First-principles data

Q: What does r²SCAN+rVV10 give for wurtzite GaN with Gd on 8.33% of the cation sites ((0001) film at -1% biaxial strain, one quasi-random Ga44Gd4N48 cell) (remark: the same calculation in HSE06 missed its lab check; 4f levels left out)?
A: The calculated energy band gap (counting any defect levels) is 2.35 eV.

Task: estimate the B2GP-PLYP-D3(BJ)//ωB97X-D3(BJ) result for the gas-phase dissociative ionization e⁻ + CuH(hfac) → CuH⁺ + hfac + 2 e⁻ (hfac: hexafluoroacetylacetonato) (remark: not checked against measurements).
Answer: thermodynamic energy threshold E_thr at 0 K 12.39 eV

Q: What does HSE06 ΔSCF on r²SCAN+rVV10 geometries give for a Si atom (in C3H9Si; bonded to 3 C, and to Si of the surface) of reacted SiMe3(NHSiMe3) (split into C3H9Si (on Si) and C3H10NSi (on Si)) on bare Si(100) slab with p(2×2) dimer buckling (θ = 0.85 nm⁻²) (remark: its lab check passed, but had no case like this; other products may be lower)?
A: The silicon 2p3/2 ionisation energy referred to the adsorbate-free surface's vacuum level after calibration against a single measured line is 104.88 eV and the silicon 2p3/2 core-electron binding energy shift (ΔCEBE) from the same level in the substrate is 0.59 eV.

Task: estimate the B2GP-PLYP-D3(BJ)//ωB97X-D3(BJ) result for the gas-phase dissociative electron attachment e⁻ + HfCp2(OH)2 → HfCp2(OH) + OH⁻ (remark: not checked against measurements).
Answer: thermodynamic energy threshold E_thr at 0 K 3.13 eV